Simulation summary

PET-OMat-S (machine-learned potential) predicts that orthorhombic ordered Ga0.5Al0.5Sb0.75As0.25 (Fmm2) has a formation energy per atom of -0.20 eV/atom.
MACE-MPA-0 (machine-learned potential) predicts that tetragonal GeCS4 (I-4) has a formation energy per atom of 0.14 eV/atom.
LDA predicts that hexagonal ordered BiIn0.5Ga0.5O3 (P-6m2) (remark: doubtful: it includes the strain energy of another functional's geometry) has a formation energy per atom of -1.70 eV/atom.
PET-OMAD-S (machine-learned potential) gives ZrNb2CN2 (P3m1) a formation energy per atom of -1.21 eV/atom.
PBEsol predicts that tetragonal NbCo2Al (P4/mmm) has a formation energy per atom of -0.31 eV/atom.
PBEsol gives monoclinic Zr3SiGe2O12 (P2) (remark: doubtful: it includes the strain energy of another functional's geometry) a formation energy per atom of -2.59 eV/atom.
LDA gives SnZnO2 (P21/m) (remark: doubtful: it includes the strain energy of another functional's geometry) a formation energy per atom of -1.33 eV/atom.
LDA predicts that tetragonal strontium magnesium tungstate (P4/mbm) (remark: doubtful: it includes the strain energy of another functional's geometry) has a formation energy per atom of -2.95 eV/atom.
PBE predicts that tetragonal ordered AuMnAs0.5Sb0.5 (P4mm) (remark: doubtful: it includes the strain energy of another functional's geometry) has a formation energy per atom of 0.12 eV/atom.
PBE gives rhombohedral IrCo3Si4 (R3) a formation energy per atom of -0.59 eV/atom.
LDA gives cubic YGe2TaO6 (Fm-3m) a formation energy per atom of -2.22 eV/atom.
r2SCAN gives tetragonal Sr2CaZr2O7 (I4mm) (remark: doubtful: it includes the strain energy of another functional's geometry) a formation energy per atom of -3.48 eV/atom.
PET-OMat-S (machine-learned potential) gives Hf2TiS6 (C2/m) (remark: doubtful: it includes the strain energy of another functional's geometry) a formation energy per atom of -1.46 eV/atom.
PBEsol gives tetragonal Ti4IrCu3 (P4/mmm) a formation energy per atom of -0.28 eV/atom.
PET-OMat-S (machine-learned potential) predicts that a sheet of CoPd5Br2 has a formation energy per atom of -0.07 eV/atom.
PET-MAD-S 1.6 (machine-learned potential) predicts that InGa3Al2N6 (Cm) has a formation energy per atom of -0.87 eV/atom.